First-principles data

HfTiO4 (Cm) by DFT (r2SCAN) (remark: doubtful) => electron effective mass 8.28 electron masses
Ge2SbScTe5 (P3m1, No. 156), +1% uniaxial deformation along [1-100] by GLLB-SC => electron effective mass 0.20 electron masses
ordered In0.5Ga0.5AlO3 (R3, No. 146), pressurized to 5 GPa by WC => electron effective mass 0.30 electron masses
Ba3MgSn4O12 (Pmm2, No. 25) by DFT-PBEsol => electron effective mass 0.29 electron masses
InGaN2 (P63mc), at 8 GPa by DFT-PBE (remark: doubtful: the gap is so narrow that the bands may be inverted) => electron effective mass 0.07 electron masses
Ge5SiP6, sheet, +1.2% biaxial strain in its plane by DFT-PBE (remark: doubtful: the k-points may have missed a band edge, or a crossing of bands) => electron effective mass 0.28 electron masses
Ta3SbO10 (Pm), +2.25% uniaxial strain along [010] by DFT-PBE => electron effective mass 0.63 electron masses
ordered ZnSi0.5Ge0.5Sb2 (Pc, No. 7) by MS2 (remark: doubtful: the gap is so narrow that the bands may be inverted) => electron effective mass 0.21 electron masses
Si2CO6 (C222, No. 21) by r2SCAN+D3(BJ)-ATM => electron effective mass 0.54 electron masses
ordered Zr0.5Hf0.5O2 (Cmmm, No. 65) by DFT-PBE (remark: doubtful) => electron effective mass 0.89 electron masses
YGa2N3 (Immm) by DFT-PBE => electron effective mass 0.10 electron masses
ZrGeSiO6 (P2, No. 3), pressurized to 5 GPa by DFT-PBEsol => electron effective mass 0.66 electron masses
MgO (magnesium oxide) (Fm-3m, No. 225), +0.75% uniaxial deformation along [110] by GLLB-SC => electron effective mass 0.40 electron masses
LaAgTi2O6 (P4/mmm) by DFT-PBE (remark: doubtful) => electron effective mass 0.66 electron masses
In3AlB2N6 (Cm), at 5 GPa by DFT-PBEsol => electron effective mass 0.23 electron masses
WMoS4 (P-6m2), +3% biaxial strain in the (0001) plane, other dimensions held by PBE+D3(BJ) => electron effective mass 0.61 electron masses
chalcopyrite magnesium silicon arsenide (I-42d, No. 122) by DFT-PBEsol => electron effective mass 0.34 electron masses
m-lithium zirconate, (001)-plane biaxial strain: -3% by DFT-PBE => electron effective mass 0.74 electron masses
ordered LiTa0.5Nb0.5O3 (C2, No. 5), +1.5% uniaxial deformation along [010] by DFT-PBE (remark: doubtful) => electron effective mass 3.62 electron masses
ordered Ge1.5SnSi0.5N4 (Pm, No. 6), +3% uniaxial deformation along [100] by DFT-PBEsol => electron effective mass 0.23 electron masses
La4Y2O9 (R3, No. 146), (0001)-plane biaxial strain: +1% by DFT-PBE => electron effective mass 1.12 electron masses
NaAuC2N2 (R-3, No. 148) by DFT-PBEsol => electron effective mass 0.20 electron masses
ScAlO3 (scandium aluminate) (Cm, No. 8), [001] axis strained by -3.6%, remaining dimensions unchanged by DFT-PBE => electron effective mass 0.83 electron masses
Ag5SbS4 (Cmc21), +2% biaxial strain in the (010) plane, other dimensions held by DFT-PBEsol => electron effective mass 0.17 electron masses